Computed values

When the reaction SnH2* → SnH* + H* (decomposition of an adsorbed fragment; the group's H moves to a surface Si atom that is two bonds from its site) bridging the two atoms of one dimer (Si and Si) on otherwise unpassivated Si(001)-(2×1) (2.36 nm² simulation cell) is calculated with r2SCAN+rVV10 (remark: the path was followed in a higher electronic state), the d_H-Si (new bond, final state) is 1.49 Å.

When the reaction CH3O3S* + H2 → MeSO3H + H* at a full inhibitor layer of methanesulfonic acid (bound by MeSO3H + OH* → CH3SO3* + H2O; 3.4 per nm²) on amorphous SiO2 with 4.1×10¹⁴ OH/cm² (1.45 nm² periodic slab model) is calculated with r2SCAN+rVV10 (remark: one patch of a glass that a learned potential made; the slab has a lower form), the r(H–Si) for the bond formed, product structure is 1.46 Å.

We ran r2SCAN+rVV10 on the reaction SiH3* → SiH2* + H* (decomposition of an adsorbed fragment; the group's H moves to a surface Si atom that is three or more bonds from its site, and its Si atom bonds to a surface Si atom that is two bonds from its site) at the two atoms of one dimer (Si-SiH3 and Si-H) on otherwise clean Si(001)-(2×1) with one subsurface C atom directly below the reaction site (2.36 nm² simulation cell) (remark: a state with two lone dangling bonds may have a lower, spin-polarized form) and found that its d_H-Si (new bond, final state) is 1.49 Å and its formed Si-Si bond length in the final state (FS) is 2.38 Å.

When the reaction GeH4(g) + Cl* → H* + GeH3Cl(g) (exchange with a surface group; the two bonds swap partners) at a surface Si atom on Cl-terminated Si0.75Ge0.25(001)-(2×1), pseudomorphically strained to Si (−1.0%) (2.36 nm² simulation cell) is calculated with r2SCAN+rVV10 (remark: one random arrangement of the alloy), the d_H-Si (new bond, final state) is 1.49 Å.

When the reaction BH2* → BH* + H* (decomposition of an adsorbed fragment; the group's H moves to a surface Si atom that is three or more bonds from its site, and its B atom bonds to a surface Si atom that is two bonds from its site) at the two atoms of one dimer (Si-BH2 and Si-H) on otherwise clean Si(001)-2×1 with one Ge atom occupying the closest equivalent top site that is not bonded to the site (2.36 nm² simulation cell) is calculated with r2SCAN+rVV10 (remark: a bare dimer is flat rather than buckled in some state; the surface rearranged as it relaxed), the d_H-Si (new bond, final state) is 1.49 Å and the d_B-Si (new bond, final state) is 2.00 Å.